DFT results

Formula; System; Method; Remark; p-type Schottky barrier with polarisation pointing towards the interface [eV]
MFM capacitor at V = 0 (film: Pca21 ZrO2 (001), both electrodes: Ir (111)); 8 cation monolayers, single-domain state, abrupt contacts to face-centred cubic Ir strained onto the film, P defined relative to centrosymmetric cubic fluorite; PBEsol on r2SCAN+rVV10 geometries; "the same calculation in HSE06 missed its lab check; the electrode is strained by up to 6.2%"; 1.70